Calculated properties

compound; space group; case; method; remark; result
ordered AlAs₀.₅P₀.₅; P3m1, No. 156; Sn_P defect (site 2 of 2), 1 in 8; DFT (PBE); -; "calculated widest gap near the Fermi level 0.876 eV; calculated gap between filled and empty levels 0.000 eV"
BaPbSO₆; F4̄3m, No. 216; (110)-oriented surface, 5.9 Å film; DFT (PBEsol); -; calculated band gap 0.00 eV
PtNiGeSi; P4mm, No. 99; (110)-oriented surface, 9.5 Å film; DFT (LDA); doubtful: it includes the strain energy of another functional's geometry; surface energy 1.01 J/m2
RuCo₃Al₄; P4/mmm, No. 123; Co_Al (q = 0) defect (8-fold site), 32-atom cell; DFT (PBEsol); doubtful; net spin moment of the cell 4.413 μB
HfMoC; Pnma, No. 62; -; vdW-DF2; -; density of states within about 0.4 eV of the Fermi level 0.549 states/eV per atom
Pd₂Au₃Ag; C2/m, No. 12; (010)-oriented surface, 12.8 Å film; EAM (force field); -; surface energy 1.45 J/m2
HfTiO4; P-421m; (100) surface, 9.4 Å film; DFT (PBEsol); -; electron affinity 4.63 eV
alpha-lead dioxide; -; (100)-oriented surface, 7.6 Å film; DFT (PBEsol); -; ionization potential 7.78 eV
TiAsI; P3m1, No. 156; -; rev-vdW-DF2; -; formation energy -0.73 eV/atom
Au₃CdPb; P3m1, No. 156; -; revPBE; -; density of states within about 0.4 eV of the Fermi level 0.333 states/eV per atom
HfTa₂NbC₄; C2/m, No. 12; (010)-oriented surface, 6.3 Å film; DFT (PBEsol); -; work function 4.07 eV
body-centered cubic strontium; -; (311)-oriented surface, 9.4 Å film; DFT (PBEsol); -; "mean distance to the nearest neighbour 3.926 Å; distance between the film's outermost nuclei 8.281 Å; shortest distance between two atoms 3.893 Å"